DFT results

At the DFT (r2SCAN) level, zincblende BP shows a hole effective mass (harmonic mean over directions) of 0.260 mₑ.
At the DFT-PBEsol level, 10H-ZnS (uniaxial [11-20] strain of -1.5%) shows a hole effective mass (harmonic mean over directions) of 0.420 mₑ. Experimentally, unstrained ZnS (wurtzite, P63mc) has a hole mass of 0.6 m_e.
According to GLLB-SC, an atomically thin sheet of ordered Ge0.5Sn0.5SSe (uniaxially strained by -2.4% along a shortest lattice vector) has a hole effective mass (harmonic mean over directions) of 0.422 mₑ.
According to AM05, CdPb2Te3 (C2) has a hole effective mass (harmonic mean over directions) of 0.276 mₑ.
According to DFT (LDA), tetragonal NaCuS (P4/nmm) (+3% (001) biaxial strain, out-of-plane dimension fixed) (remark: doubtful: the gap is so narrow that the bands may be inverted) has a hole effective mass (harmonic mean over directions) of 0.224 mₑ.
According to DFT-PBEsol, LaYO3 (P3m1) (on the lattice of LaScO3) (remark: doubtful) has a hole effective mass (harmonic mean over directions) of 1.998 mₑ.
According to DFT-PBEsol, monoclinic CdHg2Te3 (C2) (uniaxial [100] strain of +0.75%) has a hole effective mass (harmonic mean over directions) of 0.537 mₑ, a strain energy Es of 0.184 meV/atom and a σ_uniaxial (tensile > 0) of 0.251 GPa.
At the DFT (LDA) level, Ga3AlAs4 (P3m1) (at 2 GPa) shows a hole effective mass (harmonic mean over directions) of 0.147 mₑ.
According to DFT-PBE, HfZrO4 (Pc) (remark: doubtful) has a hole effective mass (harmonic mean over directions) of 1.929 mₑ.
According to DFT-PBE, monoclinic ordered GeS0.25Se1.75 (C2) (+1.5% (010) biaxial strain, out-of-plane dimension fixed) (remark: doubtful) has a hole effective mass (harmonic mean over directions) of 0.560 mₑ.
At the DFT-PBE level, Li2GeS3 (Cc) (remark: doubtful) shows a hole effective mass (harmonic mean over directions) of 0.833 mₑ.
According to DFT-PBEsol, trigonal Pb2GeSTe2 (P3m1) (remark: doubtful) has a hole effective mass (harmonic mean over directions) of 0.109 mₑ.